Computed values

## ordered BeS0.5Se0.5 in #122
DD-RSH-CAM results
calculated band gap: 4.2 eV

## ordered Ba0.75Ca0.25Te in #65, under biaxial strain of +1% in the (001) plane
mBEEF results
calculated band gap: 2.3 eV

## Zn3Cu in #139, constrained to the Au3Cu lattice
HSE results
calculated band gap: 0.0 eV

## W2VMo in #225
AM05+SOC results
calculated band gap: 0.0 eV